Computed values

[DD-PBE0 on r²SCAN geometries] excess Ir atom in non-crystalline ZrSiO4, charge q = 0, average of all cells (remark: not checked against measurements; a learned potential made the glass; a lower path may be missing): barrier to diffuse 10 Å from its lowest-energy site = 2.23 eV
[PBEsol on r²SCAN geometries] an extra Ag atom in amorphous HfO2, charge 0, mean over cells (remark: not checked against measurements; a learned potential made the glass; a lower path may be missing; charge or spin leaves the guest in some cells; may be too low, as a lower state was found): barrier to diffuse 10 Å from its lowest-energy site = 2.55 eV
[HSE06 on r²SCAN geometries] excess Ca atom in non-crystalline In2O3, charge q = +2, average of all cells (remark: not checked against measurements; a learned potential made the glass): barrier to diffuse 10 Å from its lowest-energy site = 2.73 eV
[DD-PBE0 on r²SCAN geometries] an extra W atom in amorphous GeSe, charge 0, mean over cells (remark: not checked against measurements; a learned potential made the glass; a saddle is unconfirmed; a lower path may be missing): barrier to diffuse 10 Å from its lowest-energy site = 3.06 eV